First-principles data

Zr substituting for Ni at the Σ5 (310)[001] symmetric tilt grain boundary in NiAl with the CsCl structure, area per solute atom of 0.78 nm² / DFT (PBEsol) (remark: not checked against measurements) / Rice-Wang change in the work of separation per solute atom (negative if embrittling) (solute left where the cleavage finds it) 0.11 eV
Ru (hcp) sigma-7 (21-30)[0001] symmetric tilt boundary containing Ge, area per solute atom of 0.61 nm² / DFT (PBEsol) (remark: only its sign in r2SCAN was checked against measurements; the host has moments that may be an artifact) / Rice-Wang change in the work of separation per solute atom (negative if embrittling) (solute left where the cleavage finds it) -1.03 eV
Al at the Σ19 (116)[1-10] symmetric tilt grain boundary in bcc Mo, area per solute atom of 0.61 nm² / RPBE (remark: only its sign in r2SCAN was checked against measurements) / Rice-Wang change in the work of separation per solute atom (negative if embrittling) (solute left where the cleavage finds it) -0.46 eV
S at the Σ9 (221)[1-10] symmetric tilt grain boundary in fcc Cu, one solute atom per 0.77 nm² / DFT (PBEsol) (remark: only its sign in r2SCAN was checked against measurements) / Rice-Wang change in the work of separation per solute atom (negative if embrittling) (solute at its most stable site on either fracture surface) -1.61 eV
Al substituting for Co at the coincidence interface of Si-terminated CoSi2(111) with Ta-terminated WC-type TaN(0001), one solute per 0.86 nm² of interface, lattice-matched at 7:12 surface cells with a 10.9° twist, mismatch strain of -2.2% and -2.2% taken up by TaN / r2SCAN meta-GGA (remark: this method missed its lab check; an idealized interface, with no sites tried inside the TaN; the conductor would break within itself first) / Rice-Wang change in the work of separation per solute atom (negative if embrittling) (solute on the TaN fracture surface) -0.06 eV / change in the work of separation per area (solute on the TaN fracture surface) -0.01 J/m²
Si→Al substitution (Si in place of Al) at the Σ3 (111)[1-10] symmetric tilt GB in CsCl-structure IrAl, area per solute atom of 0.62 nm² / RPBE (remark: not checked against measurements; the fracture surfaces are metastable) / Rice-Wang change in the work of separation per solute atom (negative if embrittling) (solute at its most stable site on either fracture surface) -0.60 eV
F at the Mo(001)/TiN(001) coincidence interface, one solute per 0.79 nm² of interface, lattice-matched at 8:9 surface cells with a 45° twist, mismatch strain of -0.7% and -0.7% taken up by TiN / r2SCAN meta-GGA (remark: this method missed its lab check; an idealized interface, with no sites tried inside the TiN) / Rice-Wang change in the work of separation per solute atom (negative if embrittling) (solute on the Mo fracture surface) -2.01 eV / change in the work of separation per area (solute on the Mo fracture surface) -0.41 J/m²
zinc substituted for copper at the (101)[010] symmetrical tilt grain boundary in theta-CuAl2, area per solute atom of 0.92 nm² / r2SCAN meta-GGA (remark: not checked against measurements; a lower structure of the clean boundary exists) / Rice-Wang change in the work of separation per solute atom (negative if embrittling) (solute at its most stable site on either fracture surface) -0.49 eV / change in the work of separation per area (solute at its most stable site on either fracture surface) -0.09 J/m² / free-surface segregation energy from a substitutional site in bulk CuAl2 (negative if bound) (solute at its most stable site on either fracture surface) -0.51 eV
H at the Σ9 (114)[1-10] symmetric tilt grain boundary in fcc Rh, one solute atom per 1.23 nm² / RPBE (remark: only its sign in r2SCAN was checked against measurements; the fracture surfaces are metastable) / Rice-Wang change in the work of separation per solute atom (negative if embrittling) (solute at its most stable site on either fracture surface) -0.65 eV
N at the coincidence interface of Mo(110) with β-Si3N4(0001), one solute atom per 1.05 nm², matched at 15:2 surface cells, rotated by 19.5°, Si3N4 strained by 3.6% and 1.5% / RPBE (remark: the same calculation in r2SCAN missed its lab check; an idealized interface, with no sites tried inside the Si3N4; the fracture surfaces are metastable; includes a transfer of charge that parted faces wouldn't have) / Rice-Wang change in the work of separation per solute atom (negative if embrittling) (solute on the Si3N4 fracture surface) 1.90 eV
Ti→Al substitution (Ti in place of Al) at the Σ3 (111)[1-10] symmetric tilt GB in CsCl-structure RuAl, area per solute atom of 0.62 nm² / r2SCAN meta-GGA (remark: not checked against measurements; the fracture surfaces are metastable) / Rice-Wang change in the work of separation per solute atom (negative if embrittling) (solute at its most stable site on either fracture surface) -0.25 eV / change in the work of separation per area (solute at its most stable site on either fracture surface) -0.06 J/m² / free-surface segregation energy from a substitutional site in bulk RuAl (negative if bound) (solute at its most stable site on either fracture surface) 0.01 eV
Al at the Σ9 (221)[1-10] symmetric tilt grain boundary in fcc Ir, one solute atom per 0.89 nm² / DFT (PBEsol) (remark: only its sign in r2SCAN was checked against measurements) / Rice-Wang change in the work of separation per solute atom (negative if embrittling) (solute at its most stable site on either fracture surface) -0.79 eV
C at the Rh(111)/TaN(0001) coincidence interface with Ta-terminated WC-type TaN, one solute per 1.00 nm² of interface, lattice-matched at 16:13 surface cells with a 13.9° twist, mismatch strain of 1.5% and 1.5% taken up by TaN / DFT (PBEsol) (remark: the same calculation in r2SCAN missed its lab check; an idealized interface, with no sites tried inside the TaN; the conductor would break within itself first) / Rice-Wang change in the work of separation per solute atom (negative if embrittling) (solute on the Rh fracture surface) 0.03 eV
Ru at the coincidence interface of Cu(111) with Ta-terminated WC-type TaN(0001), one solute atom per 0.66 nm², matched at 4:3 surface cells, rotated by 30°, TaN strained by -0.6% and -0.6% / DFT (PBEsol) (remark: the same calculation in r2SCAN missed its lab check; an idealized interface, with no sites tried inside the TaN; the conductor would break within itself first) / Rice-Wang change in the work of separation per solute atom (negative if embrittling) (solute on the Cu fracture surface) 1.17 eV
S→Rh substitution (S in place of Rh) at the Σ3 (111)[1-10] symmetric tilt GB in CsCl-structure RhAl, area per solute atom of 0.61 nm² / RPBE (remark: not checked against measurements; a lower, rearranged form isn't counted; the fracture surfaces are metastable) / Rice-Wang change in the work of separation per solute atom (negative if embrittling) (solute at its most stable site on either fracture surface) -2.82 eV
H at the coincidence interface of Cu(111) with C-terminated 3C-SiC(-1-1-1), one solute atom per 0.72 nm², matched at 13:9 surface cells, rotated by 13.9°, SiC strained by -1.4% and -1.4% / r2SCAN meta-GGA (remark: this method missed its lab check; an idealized interface, with no sites tried inside the SiC; includes a transfer of charge that parted faces wouldn't have) / Rice-Wang change in the work of separation per solute atom (negative if embrittling) (solute on the SiC fracture surface) -2.02 eV / change in the work of separation per area (solute on the SiC fracture surface) -0.45 J/m²